Simulation summary

rhombohedral In2Al3P5 (R3m, #160), (11-20) surface, slab thickness = 6.0 Å by HSEsol → computed lowest direct band-gap energy E_dir 1.278 eV
lithium azide (LiN3), (010) surface, slab thickness = 6.6 Å by HSE06 hybrid DFT → computed lowest direct band-gap energy E_dir 5.583 eV